In the lab, In (I4/mmm) shows a Poisson's ratio of 0.45 (298 K). In the lab, In (face-centred tetragonal, I4/mmm) shows a shear modulus of 3.73 GPa and a Young's modulus of 11 GPa. In the lab, In (tetragonal, I4/mmm) shows a longitudinal speed of sound of 2460 m/s (293 K). DFT (PBEsol) gives hcp In (P63/mmc) (started as hcp) a density of states within about 0.2 eV of the Fermi level of 0.470 states/eV per atom, a shear modulus (Hill average) of 3.15 GPa, a Young's modulus (Hill average) of 9.24 GPa, an energy relative to the bcc structure of -5.06 meV/atom, a Poisson's ratio (Hill average) of 0.465 and a longitudinal speed of sound in a polycrystal of 2.544 km/s. r2SCAN meta-GGA gives Cd5SeTe4 (I4/mmm) (at 3 GPa) a density of states within about 0.2 eV of the Fermi level of 0.344 states/eV per atom.